Formula & Symmetry & System & Method & Remark & Result \\
\hline
monoclinic Ga2O3 & - & lithium–beryllium defect pair (Li_{i}–Be_{Ga}), charge +1, spin 1/2, on the Ga site with 4 O at a mean 1.84 Å, about Cs symmetry, nucleus: Ga with 5 O at 1.82 to 1.99 Å and 1 Li at 2.36 Å, 2.35 Å from the atom with the most spin & HSE06 hybrid DFT & - & CQ(⁶⁹Ga) 5.82 MHz; EFG asymmetry parameter η 0.28; local spin population from Voronoi analysis -0.001 electrons; integrated s spin density inside the atomic PAW sphere -0.005 electrons; integrated p spin density inside the atomic PAW sphere -0.005 electrons; d-orbital spin population in the atom's PAW sphere 0.007 electrons \\
rutile GeO2 & P42/mnm & Ga on Ge's site next to Si on Ge's site, charge 0, spin 1/2, about Cs symmetry, nucleus: Ga with 6 O at 1.89 to 2.08 Å, part of the defect, 2.08 Å from the atom with the most spin & DD-PBE0 on HSE06 geometries & - & CQ(⁶⁹Ga) 15.3 MHz; local spin population from Voronoi analysis -0.005 electrons \\
wurtzite GaN & - & magnesium–indium defect pair (Mg_{Ga}–In_{Ga}), charge 0, spin 1/2, about C1 symmetry, nucleus: Ga with 4 N at 1.91 to 1.96 Å, 1.91 Å from the atom with the most spin, the highest in isotropic coupling's size of 3 such & HSE06 hybrid DFT & may not be the lowest state of this charge; the cell is far too small for this state; sensitive to the k-mesh & CQ(⁶⁹Ga) -11.6 MHz; EFG asymmetry parameter η 0.26; local spin population from Voronoi analysis -0.003 electrons; integrated s spin density inside the atomic PAW sphere -0.002 electrons; integrated p spin density inside the atomic PAW sphere -0.002 electrons; d-orbital spin population in the atom's PAW sphere 0.004 electrons \\
ordered Hf0.5Zr0.5O2 & Pc & tantalum–gallium defect pair (Ta_{Hf}–Ga_{Hf}), polar orthorhombic phase, Hf and Zr in alternate (001) planes, charge -1, spin 1/2, about C1 symmetry, nucleus: Ga with 6 O at 1.94 to 2.24 Å, part of the defect, 3.69 Å from the atom with the most spin & HSE06 hybrid DFT & - & CQ(⁶⁹Ga) 8.83 MHz; EFG asymmetry parameter η 0.76; local spin population from Voronoi analysis 0.000 electrons \\
alpha-Al2O3 & - & yttrium–gallium defect pair (Y_{Al}–Ga_{Al}), charge -1, spin 1/2, about C1 symmetry, nucleus: Ga with 4 O at 1.88 to 2.23 Å, part of the defect and with the most spin & PBEsol on HSE06 geometries & this charge is never the stable one; the sign means little, as η is near 1 & CQ(⁶⁹Ga) 25.9 MHz \\